First-principles data

* Y5Te3 (space group Pnma), (010) surface: r²SCAN surface energy 0.64 J/m2
* K2CrO4 (potassium chromate) (space group Pnma, #62), (001) surface, spin-paired calculation: r2SCAN+rVV10 surface energy 0.36 J/m2
* monoclinic Gd2MoO6(241): r2SCAN+U+rVV10 surface energy 1.20 J/m2
* Sr3CrN3 (space group P63/m), (10-11) surface, no spin: r²SCAN surface energy 0.82 J/m2
* ErCuGe (space group P63mc), (10-13) surface: r²SCAN surface energy 1.50 J/m2
* Be4 Mg1 Te5(10-10) (space group P3m1, #156): r2SCAN+rVV10 surface energy 0.43 J/m2
* Al2 Mg1 N4 Si1(103) (space group I-42m, #121): r2SCAN+rVV10 surface energy 3.10 J/m2
* Ba2 Mg7(0001) (space group R-3m, #166): r2SCAN+rVV10 surface energy 0.66 J/m2